{"formula": "CuAl2", "sg": "I4/mcm", "case": "Ti-Ti pair (Ti on Al's site), θ phase structure, 96-site supercell, 5.04 Å apart, on lattice sites 4.74 Å apart, sharing 1 host neighbour", "xc": "r2SCAN", "remark": "not checked against measurements; may not be converged with the k-mesh", "Eb (positive if bound) [eV]": 0.006}